Calculated properties

r²SCAN + SOC predicts that HgCd₃Te₄ in I4̄2m, tetragonal (remark: The undoped crystal's own electrons and holes change the coefficient by 10 μV/K or more up to 10¹⁸ per cm³ at 600 K and up to 10¹⁹ at 900 K, and the second set's often at heavier doping and lower temperature too. Those values hang on the gap, and on giving electrons and holes the same relaxation time. r2SCAN usually makes a gap too narrow. HSE06 gives these bands a gap of 0.87 eV) has a S_a (undoped, 300 K) of -680 μV K⁻¹, a S_a (undoped, 600 K) of -325 μV K⁻¹, a S_a (undoped, 900 K) of -212 μV K⁻¹, a thermopower S (undoped, c direction, 300 K) of -677 μV K⁻¹, a thermopower S (undoped, c direction, 600 K) of -323 μV K⁻¹ and a thermopower S (undoped, c direction, 900 K) of -210 μV K⁻¹.